{"compound": "Al3Fe2Re", "space_group": "P2/m", "method": "DFT-PBEsol", "a [Å]": 4.199, "unit cell dimension b [Å]": 2.856, "length of lattice vector c [Å]": 6.585, "mass density [g/cm3]": 8.408, "⟨dNN⟩ [Å]": 2.473, "average distance from Re to its 14 nearest neighbors [Å]": 2.721}
{"compound": "IrFe4Cr", "space_group": "F-43m", "system": "neutral interstitial oxygen (O_i), 24-atom cell", "method": "DFT-PBEsol", "remark": "doubtful: a label or description may not fit the structure that was computed", "maximum host-atom displacement [Å]": 0.763}
{"compound": "CrTa2Se4Te2", "space_group": "P3m1", "system": "indium incorporated on the tantalum sublattice (In_Ta) (site 1 of 2), 1 in 8", "method": "rVV10", "electronic DOS in a window of about ±0.4 eV centered on the Fermi energy [states/eV per atom]": 0.537, "spin polarization P close to the Fermi level [%]": 16.94, "net spin magnetization integrated over the cell [Bohr magnetons]": 7.48, "maximum local spin moment [Bohr magnetons]": 2.242}
{"compound": "CuCa2O3", "space_group": "Immm", "system": "hafnium incorporated on the calcium sublattice (Hf_Ca), 1 in 10", "method": "HISS", "electronic DOS in a window of about ±0.4 eV centered on the Fermi energy [states/eV per atom]": 0.153}